the reaction CC(C)O* → CCO* + C* on Mo(110) by rev-vdW-DF2 (remark: not checked against measurements) => energy of reaction with all species adsorbed separately -0.70 eV
CH3CH2CH2* → CH3CH2CH* + H* on Ru(0001) by r2SCAN+rVV10//rev-vdW-DF2 (remark: not checked against measurements) => energy of reaction with all species adsorbed separately -0.50 eV
methyl-functionalized amorphous SiO2 (model of SiOCH) with 2.8 Si-CH3/nm² and 1.4 OH/nm², reaction O-H* + Ru(acac)2(CO)2 → O-Ru(acac)(CO)2* + Hacac (Ru(acac)2(CO)2 = bis(acetylacetonato)dicarbonylruthenium) at a full inhibitor layer of (dimethylamino)trimethylsilane (bound by SiMe3(NMe2) + H* → SiC3H9* + C2H7N; 0.7 per nm²), 1.45 nm² supercell by HSE06-D3(BJ)//r2SCAN+rVV10 (remark: not checked against measurements; one patch of a glass that a learned potential made; the slab may have a lower form) => reaction energy to the adsorbed products, relative to the separated reactants 0.21 eV, ΔE_rxn (separated reactants → separated products) 1.38 eV
otherwise H-covered Si(001)-2×1, reaction PH2* + H* → PH* + H2(g) (elimination from an adsorbed fragment; the group's H leaves with the other site's H, and its P atom bonds to that site) at the two atoms of one dimer (Si-PH2 and Si-H), 2.36 nm² cell by RPBE//r2SCAN+rVV10 (remark: not checked against measurements) => reaction energy to the separated products 0.99 eV, reaction energy with products still adsorbed 1.03 eV, energy of desorption of the gaseous product -0.05 eV